Calculations on the Si(O)H2 + H⁻ channel of DEA to gaseous SiH3O (parent molecule: siloxy radical) with r2SCAN-D4//ωB97X-D3(BJ) (remark: not checked against measurements) yield a thermochemical threshold Eth(0 K) of 0.71 eV.

With r2SCAN-D4//ωB97X-D3(BJ), we obtain for the electron-induced dipolar dissociation of gaseous HfClBr into Cl⁻ and HfBr⁺ (remark: not checked against measurements) a thermochemical threshold Eth(0 K) of 8.62 eV.

Calculations on the gas-phase dissociative ionization e⁻ + RuCpCl(CO) → RuCl(CO) + Cp⁺ + 2 e⁻ with B2GP-PLYP-D3(BJ)//ωB97X-D3(BJ) (remark: not checked against measurements; a ground state's spin is unsure) yield a thermochemical threshold Eth(0 K) of 12.64 eV.

Calculations on the Si(CF3)F⁻ + F dissociation channel of electron attachment to an isolated Si(CF3)F2 molecule with PBE0-D3(BJ)//ωB97X-D3(BJ) (remark: not checked against measurements) yield a thermochemical threshold Eth(0 K) of 3.54 eV.

Calculations on the gas-phase ion-pair formation e⁻ + FeCpCl(CO) → FeCp(CO)⁺ + Cl⁻ + e⁻ with ωB97M-V//ωB97X-D3(BJ) (remark: not checked against measurements; a ground state's spin is unsure) yield a thermochemical threshold Eth(0 K) of 6.80 eV.

Calculations on the gas-phase DEA channel SbCl2(NCO) + e⁻ → SbCl2 + NCO⁻ with r2SCAN-D4//ωB97X-D3(BJ) (remark: not checked against measurements) yield a thermochemical threshold Eth(0 K) of -0.10 eV.

With ωB97M-V//ωB97X-D3(BJ), we obtain for dissociative electron attachment to gas-phase LaCl3(C2H4) producing LaCl3⁻ and C2H4 (remark: not checked against measurements) a thermochemical threshold Eth(0 K) of -0.67 eV.

With ωB97M-V//ωB97X-D3(BJ), we obtain for the gas-phase dissociative electron attachment e⁻ + IrOCl3 → IrCl3 + O⁻ (remark: not checked against measurements; unsure, as CCSD(T) disagrees) a thermochemical threshold Eth(0 K) of 2.19 eV.

Calculations on the gas-phase dipolar dissociation e⁻ + FeS → Fe⁺ + S⁻ + e⁻ with B2GP-PLYP-D3(BJ)//ωB97X-D3(BJ) (remark: not checked against measurements; a ground state's spin is unsure) yield a thermochemical threshold Eth(0 K) of 8.64 eV.

With CCSD(T)//ωB97X-D3(BJ), we obtain for the gas-phase DI channel e⁻ + VO2F → 2e⁻ + VOF⁺ + O (remark: not checked against measurements; some of this molecule's thresholds have a large triples correction) a thermochemical threshold Eth(0 K) of 14.56 eV.

With ωB97M-V//ωB97X-D3(BJ), we obtain for the gas-phase dissociative ionization e⁻ + Al(NEtMe2) → Al⁺ + NEtMe2 + 2 e⁻ (remark: not checked against measurements; unsure, as CCSD(T) disagrees) a thermochemical threshold Eth(0 K) of 6.24 eV.

With r2SCAN-D4//ωB97X-D3(BJ), we obtain for the gas-phase ion-pair formation e⁻ + GeF4(SMe2) → GeF3(SMe2)⁺ + F⁻ + e⁻ (remark: not checked against measurements) a thermochemical threshold Eth(0 K) of 8.54 eV.

Calculations on the gas-phase dissociative electron attachment e⁻ + Ni(C2H4) → Ni⁻ + C2H4 with PBE0-D3(BJ)//ωB97X-D3(BJ) (remark: not checked against measurements) yield a thermochemical threshold Eth(0 K) of 0.03 eV.

Calculations on the gas-phase dissociative ionization e⁻ + CoCp(CO)(NH3) → CoCp(CO)⁺ + NH3 + 2 e⁻ with r2SCAN-D4//ωB97X-D3(BJ) (remark: not checked against measurements; a ground state's spin is unsure) yield a thermochemical threshold Eth(0 K) of 8.11 eV.

Calculations on the gas-phase dissociative electron attachment e⁻ + RhCp(thf) → Rh(thf)⁻ (as loosely held pieces) + Cp (thf: tetrahydrofuran) with B2GP-PLYP-D3(BJ)//ωB97X-D3(BJ) (remark: not checked against measurements) yield a thermochemical threshold Eth(0 K) of 2.80 eV.

Calculations on the gas-phase dissociative ionization e⁻ + MoO2Cl(OtBu) → MoO2Cl⁺ + OtBu + 2 e⁻ with B2GP-PLYP-D3(BJ)//ωB97X-D3(BJ) (remark: not checked against measurements) yield a thermochemical threshold Eth(0 K) of 13.68 eV.

Calculations on the gas-phase dissociative electron attachment e⁻ + CH2OMe → OCH3⁻ + CH2 (parent molecule: methoxymethyl radical) with ωB97M-V//ωB97X-D3(BJ) (remark: not checked against measurements) yield a thermochemical threshold Eth(0 K) of 2.69 eV.

With CCSD(T)//ωB97X-D3(BJ), we obtain for the WH2⁻ + O dissociation channel of electron attachment to an isolated W(O)H2 molecule (remark: not checked against measurements; some of this molecule's thresholds have a large triples correction) a thermochemical threshold Eth(0 K) of 6.87 eV.

With B2GP-PLYP-D3(BJ)//ωB97X-D3(BJ), we obtain for the gas-phase ion-pair formation e⁻ + FeCpH(CO) → FeCp(CO)⁺ + H⁻ + e⁻ (remark: not checked against measurements; a ground state's spin is unsure) a thermochemical threshold Eth(0 K) of 8.95 eV.

With B2GP-PLYP-D3(BJ)//ωB97X-D3(BJ), we obtain for the EI fragmentation RuS + e⁻ → S⁺ + Ru + 2e⁻ in the gas phase (remark: not checked against measurements; an atom's spin-orbit lowering may be too small) a thermochemical threshold Eth(0 K) of 14.34 eV.

With r2SCAN-D4//ωB97X-D3(BJ), we obtain for the gas-phase dissociative electron attachment e⁻ + Y(tBu)Cl2 → Y(tBu)Cl + Cl⁻ (remark: not checked against measurements) a thermochemical threshold Eth(0 K) of 1.79 eV.

Calculations on the gas-phase dissociative ionization e⁻ + Rh(MeCp)(C4H6) → Rh(MeCp) + 1,3-C4H6⁺ + 2 e⁻ (ligand: butadiene) with ωB97M-V//ωB97X-D3(BJ) (remark: not checked against measurements) yield a thermochemical threshold Eth(0 K) of 11.89 eV.

Calculations on the gas-phase ion-pair formation e⁻ + AlMe(NCO) → AlMe⁺ + NCO⁻ + e⁻ with CCSD(T)//ωB97X-D3(BJ) (remark: not checked against measurements) yield a thermochemical threshold Eth(0 K) of 8.00 eV.

Calculations on the gas-phase dipolar dissociation SiF3(OSiH3) + e⁻ → SiF3⁻ + SiH3O⁺ (rearranged) + e⁻ with r2SCAN-D4//ωB97X-D3(BJ) (remark: not checked against measurements) yield a thermochemical threshold Eth(0 K) of 10.09 eV.